Simulation summary

RPBE//rev-vdW-DF2 gives SiH2OC(CH3)(CHC(CH3)(O))_ad → acac_ad + SiH2_ad on RhSi(011) (MnP prototype, Si termination, b < a < c) (acac: acetylacetonate) (remark: not checked against measurements) a reaction energy at infinite separation of the adsorbed species of 0.91 eV.
HSE06-D3(BJ)//r2SCAN+rVV10 predicts that the reaction Si3H8(g) → Si3H7* + H* (dissociative adsorption) at neighbouring atoms of two dimers in one row (bare Si and bare Si) on unpassivated, adsorbate-free Si(001) surface, 2×1 (periodic surface cell, 2.36 nm²) (remark: not checked against measurements) has a reactant adsorption energy (negative if bound) of -1.04 eV and an energy change from the separated reactants to the product, at the best site located of -2.65 eV.
PBEsol (partly with r2SCAN force constants) + T-matrix and Boltzmann transport gives Nb at the Ge position (Nb_Ge) in zinc-blende GeSi (relaxation time approximation at 300 K, ordered supercell, defect charge +1, Nb displaced from the lattice site after relaxation, defect density 1e20 cm^-3, excluding scattering by free carriers) (remark: the same calculation in r2SCAN missed its lab check on dopants that give free carriers; from a small supercell, whose images affect the defect strongly; the real, disordered material conducts heat much less well) a phonon frequency at 50% cumulative lattice thermal conductivity of 1.2 THz and a phonon mean free path (MFP) at which cumulative κ reaches 50% of the total of 980 nm.
r2SCAN+rVV10 predicts that the reaction Al* + 3 F* + 2 Ga(NMe2)3(g) → AlF(NMe2)2(g) + 2 GaF(NMe2)2(g) at the added Al atom (originally bonded to 5 F) on α-AlF3(01-12) with one added AlF3 unit (1.92 nm² cell) (remark: this method missed its lab check on which materials etch) has an overall reaction energy, normalised to the number of atoms removed of 4.05 eV.
binary-encounter-Bethe (BEB) theory on Hartree-Fock orbitals with an ωB97M-V threshold predicts that gaseous SnF3Cl (name: chlorotrifluorotin) (remark: not checked against measurements) has a k_iz (Maxwellian, T_e = 2 eV) of 3.9e-17 m³/s, a k_iz (Maxwellian, T_e = 3 eV) of 5.4e-16 m³/s, a k_iz (Maxwellian, T_e = 5 eV) of 5.4e-15 m³/s and a k_iz (Maxwellian, T_e = 10 eV) of 3.9e-14 m³/s.
DFT (PBEsol) gives off-center H on the Si site in PtSi (platinum silicide) (Pnma, no. 62) (remark: the crystal distorts easily, so it may depend on the cell) a relaxation volume in a 192-site supercell of -5.1 Å^3, a d_min(defect–Pt) of 1.77 Å, an off-centre displacement of the H defect atom from its site of 1.00 Å and a QTAIM charge of the H defect atom of -0.02 e.
r2SCAN-D4//ωB97X-D3(BJ) predicts that the gas-phase silylation NbCl5 + SiH2Cl2 → Nb(SiHCl2)Cl4 + HCl (remark: not checked against measurements) has a reaction enthalpy ΔH_r (298 K) of 102.9 kJ/mol.
hybrid DFT (HSE06) gives substitutional Mn–Te vacancy complex, with Mn at the Mo site, in freestanding monolayer 2H-MoTe2 (remark: the defect holds the carrier little better than the perfect sheet does; such values missed their lab check) a (2-/-) defect level above the top of the valence band of 1.70 eV, a (2-/-) defect level below the bottom of the conduction band of -0.13 eV and a vacuum-referenced (-1/-2) charge transition level of -3.51 eV.
HSE06-D3(BJ) on r2SCAN+rVV10 geometries predicts that free-standing monolayer 1T-HfS2 with one S vacancy in the upper face (in a periodic sheet of 47 atoms) has a computed gap between the filled and empty levels at Γ of 0.36 eV.
r2SCAN+rVV10 predicts that the reaction Y* + 3 F* + 2 HCl(g) → Y vacancy + YFCl2(g) + 2 HF(g) at a top Y atom (originally bonded to 3 O and 3 F) on fluorinated (111)-oriented slab of bixbyite Y2O3 with 3.1 × 10¹⁴ fluorine atoms per cm² (1.94 nm^2 surface supercell) (remark: this method missed its lab check on which materials etch) has an overall reaction energy, normalised to the number of atoms removed of 8.78 eV.
DFT (r2SCAN) predicts that Ti on In's site at the inversion domain boundary of the type IDB* on (10-10) in InN (P63mc) (charge +1) has a Bader charge on Ti at the site closest to the fault plane of 2.04 e, a nearest-neighbour distance of Ti at the site closest to the fault plane of 1.948 Å, a QTAIM charge of Ti at a site remote from the fault of 2.05 e and a d_NN(Ti) far from the fault of 1.954 Å.
r2SCAN+rVV10 predicts that the reaction O-Sn(NMe2)3* → O-SnH(NMe2)2* + MeN=CH2 (β-hydride elimination; following O-H* + Sn(NMe2)4 → O-Sn(NMe2)3* + HNMe2; the grafted Sn is bonded to one O of the surface) on α-cristobalite SiO2(101) with 4.9 single silanols per nm² (1.63 nm² cell) has a transition-state interatomic distance of the Sn–H bond made in the reaction of 1.96 Å, a R(C-H) in the transition-state geometry, bond broken of 1.84 Å, a R(Sn-N) in the transition-state geometry, bond broken of 2.22 Å and a minimum possible magnitude of the imaginary frequency at the saddle point of 670 cm-1.